DFT results

DD-r²SCAN run on InGaZnO4 (P2/m), vacancy of Ga next to a vacancy of O, with its cations ordered, on the O site with 2 Ga + 2 Zn neighbours at a mean 1.99 Å, net spin 1 μB at charge +2 and 2 μB at charge +1, in a metastable form at charge +2 (remark: may be a broken-symmetry spin state; one charge is never the lowest (negative U); such values missed their lab check) finished: Franck–Condon energy E_FC in final charge state +2, from the ground-state geometry of initial charge state +1 = 1.10 eV, Huang–Rhys factor on the q = +2 potential energy surface, starting from the q = +1 structure = 34, effective phonon frequency ħΩ for charge state +2 in the +2/+1 configuration coordinate diagram = 27 meV, Franck–Condon energy E_FC in final charge state +1, from the ground-state geometry of initial charge state +2 = 1.18 eV, Huang–Rhys factor on the q = +1 potential energy surface, starting from the q = +2 structure = 34, effective phonon frequency ħΩ for charge state +1 in the +2/+1 configuration coordinate diagram = 31 meV
transition-state theory on r²SCAN+rVV10 run on OH-terminated amorphous SiO2 (4.1 OH nm⁻²), reaction O-[C5H13O2Si]* + Ru(EtCp)(dmpd) → O-Ru(EtCp)* + [C5H13O2Si]dmpd (Ru(EtCp)(dmpd) = (2,4-dimethylpentadienyl)(ethylcyclopentadienyl)ruthenium) at a full inhibitor layer of trimethoxy(propyl)silane (bound by Si(nPr)(OMe)3 + H* → SiC5H13O2* + CH4O; 2.8 per nm²), less one molecule per cell,, 1.45 nm² cell, gas at 10 Pa (remark: not checked against measurements; a higher saddle may lie on the way; from a constrained structure, not a true saddle; one patch of a glass that a learned potential made; the slab has a lower form; with estimated vibrations) finished: log10(A / s⁻¹) for the reaction from the adsorbed state at 250 °C = 12.6, lg(k/s⁻¹) for the reaction starting from the adsorbed state, 250 °C = -15.6
ωB97M-V//r²SCAN+rVV10 run on hydroxylated monoclinic ZrO2(-111), with 4.5 bridging OH per nm², reaction C5H7O2* + H* → Hacac at a full inhibitor layer of acetylacetone (enol) (bound by Hacac + OH* → C5H7O2* + H2O; 3.0 per nm²), 1.33 nm² cell (remark: r2SCAN+rVV10 missed its lab check on layers' densities and losses; a higher saddle may lie on the way; from a constrained structure, not a true saddle) finished: activation energy barrier = 3.04 eV
r²SCAN ΔSCF on r²SCAN+rVV10 geometries run on clean Co(0001), O atom (in Cl2MoO; bonded to Mo, and to 2 Co of the surface) of the adsorbed product of the step MoO2Cl2 → MoOCl2* + O*, coverage 1.19 per nm² (remark: its lab check passed, but had no case like this; the product may have lower forms) finished: BE(O 1s) relative to the Fermi edge with single-line experimental calibration = 530.55 eV
HSE06 + transition-state theory with r²SCAN prefactors run on amorphous indium gallium oxide (In:Ga = 3:1 in atomic ratio) with interstitial hydrogen, 180-atom sample no. 2 (remark: a learned potential made the glass; the activation energy is too high, to judge by measurements) finished: log10(D [cm²/s]) (q = +1, T = 100 °C) = -18.0, log10(D [cm²/s]) (q = +1, T = 200 °C) = -14.6, log10(D [cm²/s]) (q = +1, T = 300 °C) = -12.4, log10(D [cm²/s]) (q = +1, T = 400 °C) = -10.8
ωB97M-V//ωB97X-D3(BJ) run on gaseous ReF4⁻, anion of: rhenium tetrafluoride (remark: a ground state's spin is unsure) finished: spin degeneracy of the electronic ground state = 3
DD-PBE0 run on amorphous indium zinc oxide (In:Zn = 5:1 in atomic ratio) with interstitial fluorine, at a site where it rests at charge -1 as a fluoride ion, with F bonded to In at 2.18 Å, In at 2.21 Å, In at 2.23 Å, Fermi level at the conduction band minimum, against ½F2 (remark: a learned potential made the glass; not checked against measurements; one site in one model) finished: defect formation energy E^f[X^q] for q = -1 = -3.20 eV
DFT (r2SCAN) run on 4H-silicon carbide, substitutional Pt impurity at the C site, 4H polytype, quasi-cubic (k) C site, charge +2 finished: Pt displacement from the ideal lattice site = 0.38 angstrom